Simulation summary

Compound & Space group & Theory & Result \\
\hline
Sn$_{4}$Na & I4/m & r2SCAN & mass per unit volume 5.84 g/cm³; crystal binding energy relative to isolated atoms 2.82 eV/atom; N(E$_{F}$) 0.343 per eV per atom \\
RuNiLiGe & Pnma & r2SCAN & mass per unit volume 8.37 g/cm³; crystal binding energy relative to isolated atoms 4.39 eV/atom; N(E$_{F}$) 0.362 per eV per atom \\
BiBr (bismuth(I) bromide) & C2/m & r2SCAN+rVV10 & mass per unit volume 6.90 g/cm³; energy relative to competing phases 17 meV per atom; crystal binding energy relative to isolated atoms 2.54 eV/atom \\
Li$_{2}$HfCl$_{6}$ (lithium hexachlorohafnate) & P$\bar{3}$1m & r2SCAN+rVV10 & mass per unit volume 3.36 g/cm³; energy relative to competing phases -30 meV per atom; crystal binding energy relative to isolated atoms 4.16 eV/atom \\
anyuiite (Pb$_{2}$Au) & - & r2SCAN & mass per unit volume 12.92 g/cm³; energy relative to competing phases -6 meV per atom; crystal binding energy relative to isolated atoms 3.10 eV/atom; N(E$_{F}$) 0.34 per eV per atom \\
Rh$_{3}$GaO$_{6}$ & R3 & r2SCAN & mass per unit volume 7.59 g/cm³; energy relative to competing phases 27 meV per atom; crystal binding energy relative to isolated atoms 4.79 eV/atom \\
LaB$_{2}$C$_{6}$ & Amm2 & r2SCAN & mass per unit volume 3.57 g/cm³; crystal binding energy relative to isolated atoms 7.00 eV/atom; N(E$_{F}$) 0.152 per eV per atom \\
NbLaCa$_{2}$N$_{4}$ & Cm & r2SCAN & mass per unit volume 4.83 g/cm³; energy relative to competing phases 161 meV per atom; crystal binding energy relative to isolated atoms 5.48 eV/atom; N(E$_{F}$) 0.10 per eV per atom \\